{"compound": "RbLiGe", "space_group": "C2/m", "method": "r2SCAN+rVV10", "nearest neighbours (Ge–Ge) [Å]": 2.33, "nearest neighbours (Li–Li) [Å]": 2.67, "nearest neighbours (Rb–Ge) [Å]": 3.53}
{"compound": "La2Cu3Ga2", "space_group": "C2/m, no. 12", "method": "r²SCAN", "nearest neighbours (Cu–Cu) [Å]": 2.37, "nearest neighbours (Cu–Ga) [Å]": 2.51, "nearest neighbours (La–Cu) [Å]": 3.08}
{"compound": "YMo2Si2C", "space_group": "P4/mmm", "method": "r²SCAN", "nearest neighbours (Mo–C) [Å]": 2.10, "nearest neighbours (Si–Si) [Å]": 2.34, "nearest neighbours (Y–C) [Å]": 2.65}
{"compound": "Zr2NiAs", "space_group": "P2_1/m, no. 11", "method": "r²SCAN", "nearest neighbours (Ni–As) [Å]": 2.41, "nearest neighbours (Zr–Ni) [Å]": 2.67}
{"compound": "LaYAg2", "space_group": "P4/mmm, no. 123", "method": "r²SCAN", "nearest neighbours (La–Ag) [Å]": 3.22, "nearest neighbours (Y–Ag) [Å]": 3.22}
{"compound": "RbYGeS4", "space_group": "P2_1/m, no. 11", "method": "r2SCAN+rVV10", "nearest neighbours (Ge–S) [Å]": 2.18, "nearest neighbours (Y–S) [Å]": 2.74, "nearest neighbours (Rb–S) [Å]": 3.22}
{"compound": "ThFe5P3", "space_group": "Pnma, no. 62", "method": "r²SCAN", "nearest neighbours (Fe–P) [Å]": 2.29, "nearest neighbours (Th–P) [Å]": 2.90}
{"compound": "NiPt5P", "space_group": "P4/mmm, no. 123", "method": "r²SCAN", "nearest neighbours (Pt–P) [Å]": 2.43, "nearest neighbours (Ni–Pt) [Å]": 2.74}